Computed values

Task: estimate the DFT (PBEsol) result for Cu on the Mg site (Cu(Mg)) in MgO (1 in 16).
Answer: length of lattice vector a 4.210 angstrom, average distance from the dopant site to its 6 nearest neighbors 2.128 angstrom and per-atom volume change ΔV/V0 0.028 %

Task: estimate the DFT (PBE) result for a TiN(001) slab (4.2 Å film).
Answer: average distance from each atom to its closest neighbor 2.063 angstrom, distance between the top and bottom atomic planes of the slab 2.201 angstrom and shortest interatomic distance 2.063 angstrom

Q: What does CHGNet 0.3.0 (machine-learned potential) give for zinc-blende GeC (F-43m)?
A: The volume is 12.2 Å³ per atom.

Q: What does rev-vdW-DF2 give for a neutral H interstitial (H(i)) in monoclinic Pt2SSe2Te (Pm) (24-atom cell, from the pure elements) (remark: doubtful: it includes the strain energy of another functional's geometry)?
A: The defect formation enthalpy ΔHf is 0.86 eV.

Task: estimate the DFT (r2SCAN) result for a rocksalt SnTe(001) slab (Fm-3m) (12.6 Å film) (remark: doubtful: the k-points may have missed a band edge, or a crossing of bands).
Answer: electron affinity 3.46 eV
When SnTe (Fm-3m) is measured, the electron affinity is 4.2 eV (8e+20 carriers per cm³, from Al-Al2O3-SnTe junction, tunnelling).

Q: What does DFT (r2SCAN) give for a hexagonal NaBeAs(11-20) slab (P63/mmc) (7.6 Å film)?
A: The electron affinity is 2.69 eV.

Task: estimate the WC result for a w-BN(10-10) slab (P63mc) (6.6 Å film).
Answer: electron affinity 1.26 eV
Experiment gives BN (cubic, F-43m) an electron affinity of -0.3 eV.

Task: estimate the hybrid DFT (HSE06) result for Cd substituting for Li in CsLi2Cl3 (Cmcm) (1 in 8).
Answer: calculated largest Eg near the Fermi energy 3.578 eV, calculated E_LUMO − E_HOMO 1.259 eV, net spin magnetic moment per cell 1 μ_B and maximum spin magnetic moment on a single atom 0.299 μ_B

Task: estimate the DFT (r2SCAN) result for the (0001) surface of hcp Ag (P63/mmc) (9.5 Å film).
Answer: average distance from each atom to its closest neighbor 2.888 angstrom, distance between the top and bottom atomic planes of the slab 7.119 angstrom and shortest interatomic distance 2.888 angstrom

Q: What does LAK give for an orthorhombic SiGeO4(010) slab (Cmmm) (9.3 Å film)?
A: The ionization energy is 7.92 eV.

Q: What does PBE+D3(BJ) give for a 2D sheet of rhombohedral MnBiSbTe4 (R3m) (1 layer)?
A: The cleaving energy is 0.46 J m⁻².

Task: estimate the DFT (r2SCAN) result for N substituting for O (4-fold site) in CaRhO3 (Cmcm) (8.33% N).
Answer: length of lattice vector a 3.118 angstrom, unit cell dimension b 9.825 angstrom, lattice parameter c 7.274 angstrom, average distance from the dopant site to its 2 nearest neighbors 1.798 angstrom and per-atom volume change ΔV/V0 -0.056 %

Task: estimate the MS2 result for MoSi2C3 (P3m1).
Answer: electronic DOS in a window of about ±0.4 eV centered on the Fermi energy 0.267 states/eV per atom

Q: What does DFT (PBE) give for Ga on the Si site (Ga(Si)) (site 1 of 8) in monoclinic Si8C7Ge (Pm) (1 in 16)?
A: The substitution energy is -0.23 eV.

Task: estimate the rev-vdW-DF2 result for Sn substituting for Bi (site 1 of 2) in GeBi2Sb2Te7 (P3m1) (1 in 6).
Answer: substitution energy 0.13 eV

Q: What does DFT (PBEsol) give for orthorhombic Cd2ZnS2Se (Imm2)?
A: The calculated energy band gap is 1.00 eV.